r²SCAN-L predicts that CdZn<sub>2</sub>Ge<sub>3</sub>As<sub>6</sub> [C2] (remark: doubtful: it includes the strain energy of another functional's geometry) has a ZnGeAs<sub>2</sub>–CdGeAs<sub>2</sub> mixing energy (P-4m2 endmembers as reference) of 6.770 meV atom⁻¹.